Computed values

InTeS in Cmcm, (100) surface, 7.8 Å film
functional: DFT-PBEsol
work function φ: 5.1 eV

rhombohedral intermetallic La2YGa6 in R-3m, no. 166
functional: AM05
DOS within ~0.4 eV of E_F: 0.523 states/eV per atom

cadmoselite (cadmium selenide)
functional: DFT (r2SCAN)
enthalpy of formation: -0.8 eV/atom
expt.: formation enthalpy = -142.3 kJ/mol (α, 298.15 K, third law evaluation, transpiration vapour pressure)

hexagonal titanium palladium nitride (Ti2PdN) in P63/mmc, no. 194, (11-20) surface plane, film thickness 4.4 Å
functional: hybrid DFT (HSE06)
calculated electronic band gap: 0.0 eV

Nb6Cr7 in R-3m, (10-11) surface, 12.5 Å film
functional: hybrid DFT (HSE06)
remark: doubtful: it includes the strain energy of another functional's geometry
γ_surf: 3.0 J/m2

3R-molybdenum(IV) sulfide in R3m, no. 160
functional: r2SCAN+rVV10
CBM effective mass: 0.66 m₀
expt.: MoS2 (P63/mmc): electron mass = 0.85 m_e (approximate, electron-doped surface layer, density of order 1e13 cm-2, ARPES)

monoclinic GeSiTe2Y4 in P2/m, no. 10
functional: r2SCAN+rVV10+SOC
DOS within ~0.4 eV of E_F: 0.161 states/eV per atom

orthorhombic titanium vanadium nitride (Ti3VN4) in Cmmm, no. 65, neutral vanadium-on-titanium antisite (site 1 of 2), 32-atom supercell, referenced to the pure elements
functional: DFT (r2SCAN)
energy of formation: 1.6 eV

monoclinic intermetallic Ta4W3 in Cm, no. 8, (010) surface plane, film thickness 4.8 Å
functional: HSEsol
remark: doubtful: it includes the strain energy of another functional's geometry
γ_surf: 3.7 J/m2

monoclinic intermetallic Ta2Nb9 in C2/m, no. 12, (001) surface plane, film thickness 18.6 Å
functional: hybrid DFT (HSE06)
DOS within ~0.2 eV of E_F: 1.064 states/eV per atom

HfZr5Al6 in Imm2, close pair
functional: BEEF-vdW
remark: doubtful: it includes the strain energy of another functional's geometry
pair association energy (negative favors association): 0.003 eV

rhombohedral molybdenum nickel silicide (MoNi2Si3) in R3m, no. 160
functional: PET-OMat-S (machine-learned potential)
remark: without LO-TO splitting
highest optical phonon frequency at Γ: 379 1/cm